Calculated properties

Crystal	System	Method	Remark	Ti-Si bond length (min) [Å]	Maximum bond distance r$_{max}$(Ti–Si) [Å]	Shortest Ti(surface)–O(adsorbate) bond length [Å]	Longest Ti–O bond length to the adsorbate [Å]	Substrate–adsorbate bond distance d(Ti–Ru) [Å]
pristine C54 TiSi$_2$(001)	surface Ti atom (bonded to 4 Si, and to 2 O and Ru of the adsorbate; level with the adsorbate-free surface's top heavy atom) beside reacted RuO4 (split into O3Ru (on Si and Ti) and O (on Si and Ti)), θ = 0.64 nm⁻²	r2SCAN+rVV10	the thin slab distorts; the surface is metastable, as it has a lower form; other products may be lower	2.55	2.83	1.93	2.07	2.52